Ag2MnSnTe4 (space group No. 121) / r²SCAN+rVV10 / Ag root mean square displacement (1D RMSD) at 298 K: 0.194 Å / Mn root mean square displacement (1D RMSD) at 298 K: 0.149 Å / Sn root mean square displacement (1D RMSD) at 298 K: 0.127 Å / Te root mean square displacement (1D RMSD) at 298 K: 0.145 Å
LaCoAl4 (space group No. 51) / r2SCAN / La root mean square displacement (1D RMSD) at 298 K: 0.078 Å / Co root mean square displacement (1D RMSD) at 298 K: 0.069 Å / Al root mean square displacement (1D RMSD) at 298 K: 0.080 Å
CdP4 (space group No. 14) / r2SCAN / Cd root mean square displacement (1D RMSD) at 298 K: 0.160 Å / P root mean square displacement (1D RMSD) at 298 K: 0.090 Å
Fe2Co3Ge (space group No. 164) / r2SCAN / Fe root mean square displacement (1D RMSD) at 298 K: 0.061 Å / Co root mean square displacement (1D RMSD) at 298 K: 0.062 Å / Ge root mean square displacement (1D RMSD) at 298 K: 0.064 Å
Y3CuGeSe7 (space group P63) / r2SCAN / Y root mean square displacement (1D RMSD) at 298 K: 0.103 Å / Cu root mean square displacement (1D RMSD) at 298 K: 0.130 Å / Ge root mean square displacement (1D RMSD) at 298 K: 0.090 Å / Se root mean square displacement (1D RMSD) at 298 K: 0.096 Å
InTaO4 (space group No. 30) / r2SCAN / In root mean square displacement (1D RMSD) at 298 K: 0.064 Å / Ta root mean square displacement (1D RMSD) at 298 K: 0.057 Å / O root mean square displacement (1D RMSD) at 298 K: 0.076 Å
ThRh2 (space group P63/mmc) / r2SCAN / Th root mean square displacement (1D RMSD) at 298 K: 0.090 Å / Rh root mean square displacement (1D RMSD) at 298 K: 0.103 Å
Rb2PdI2Br4 (space group No. 139) / r²SCAN+rVV10 / Rb root mean square displacement (1D RMSD) at 298 K: 0.222 Å / Pd root mean square displacement (1D RMSD) at 298 K: 0.140 Å / I root mean square displacement (1D RMSD) at 298 K: 0.170 Å / Br root mean square displacement (1D RMSD) at 298 K: 0.184 Å
Cu3Mo2O9 (space group No. 2) / r2SCAN / Cu root mean square displacement (1D RMSD) at 298 K: 0.103 Å / Mo root mean square displacement (1D RMSD) at 298 K: 0.090 Å / O root mean square displacement (1D RMSD) at 298 K: 0.128 Å
MnSc2CrO6 (space group No. 14) / r²SCAN+U / Mn root mean square displacement (1D RMSD) at 298 K: 0.064 Å / Sc root mean square displacement (1D RMSD) at 298 K: 0.066 Å / Cr root mean square displacement (1D RMSD) at 298 K: 0.055 Å / O root mean square displacement (1D RMSD) at 298 K: 0.073 Å
AgCrTeO6 (space group No. 9) / r2SCAN / Ag root mean square displacement (1D RMSD) at 298 K: 0.081 Å / Cr root mean square displacement (1D RMSD) at 298 K: 0.072 Å / Te root mean square displacement (1D RMSD) at 298 K: 0.067 Å / O root mean square displacement (1D RMSD) at 298 K: 0.086 Å
NaB3H8 (space group No. 31) / r²SCAN+rVV10 / Na root mean square displacement (1D RMSD) at 298 K: 0.199 Å / B root mean square displacement (1D RMSD) at 298 K: 0.151 Å / H root mean square displacement (1D RMSD) at 298 K: 0.218 Å